Simulation summary

At the DFT-r2SCAN level, orthorhombic Sn2YKO6 (space group #38) (under 7.5 GPa pressure) shows a me* of 0.27 m0. According to DFT-PBE, monoclinic ordered GaP0.75As0.25 (space group #8) has a me* of 0.08 m0. According to AM05, Pb3SnTi2O9 (space group Cmmm) (remark: doubtful) has a me* of 1.21 m0. According to DFT-PBEsol, Hf2SnSiO8 (space group I-4m2) has a me* of 0.53 m0. At the DFT-PBEsol level, tetragonal cadmium diarsenide (space group #98) (biaxially strained by +1% in the (001) plane) (remark: doubtful: the gap is so narrow that the bands may be inverted) shows a me* of 0.08 m0. Experimentally, unstrained CdAs2 (I4122) has an electron mass of 0.2 m_e. According to DFT-PBEsol, monoclinic Ti2Sc2O7 (space group #12) (biaxially strained by +1.5% in the (010) plane) has a me* of 3.23 m0. According to DFT-PBE, WMoO4 (space group P-6m2) has a me* of 0.64 m0. According to DFT-PBEsol, monoclinic Ge2Bi2SeTe4 (space group #8) (remark: doubtful: the gap is so narrow that the bands may be inverted) has a me* of 0.34 m0. According to PW91, GeSi2O6 (space group C222) (at 6 GPa) has a me* of 0.56 m0. According to PBE+D3, SiSe2 (space group C2) (remark: doubtful) has a me* of 0.52 m0. According to DFT-PBE, Tl2As2SnS6 (space group P-3) (-1.2% biaxial strain in the (0001) plane) has a me* of 0.48 m0. According to DFT-PBE, monoclinic AlIn2PAs2 (space group #8) (under 2 GPa pressure) has a me* of 0.05 m0.